Computed values

[Tsu-Esaki tunnelling with the PBEsol/HSE06 barrier and PBEsol band mass] HfN/HfO2 (2.2 nm)/SiO2 (0.7 nm) with 1 C and 2 N in the oxygen plane: log10(J_G) = -4.13 A/cm²
[Tsu-Esaki tunnelling with the PBEsol/HSE06 barrier and PBEsol band mass] TiC/HfO2/SiO2 MOS structure (t_HfO2 = 3 nm, t_SiO2 = 0.7 nm) containing 3 oxygen-plane and 4 contact-plane vacancies plus 2 second-plane O: log10(J_G) = -10.6 A/cm²
[Tsu-Esaki tunnelling with the PBEsol/HSE06 barrier and PBEsol band mass] HKMG stack (MoC gate, 2.8 nm HfO2, 0.7 nm SiO2 interlayer) with 1 Al at the cap plane, 3 atom(s) missing from the O plane, 4 missing from the contact plane and 3 N present in the second plane: log10(J_G) = -9.60 A/cm²
[Tsu-Esaki tunnelling with the PBEsol/HSE06 barrier and PBEsol band mass] TiN/HfO2 (2.1 nm)/SiO2 (0.5 nm) stack with 1 Y in the cap plane, 3 N in the O plane and 4 Mo in the contact plane: log10(J_G) = -5.40 A/cm²
[Tsu-Esaki tunnelling with the PBEsol/HSE06 barrier and PBEsol band mass] TaC on 1.8 nm HfO2 and 0.7 nm SiO2, oxygen plane with 3 N: log10(J_G) = -2.92 A/cm²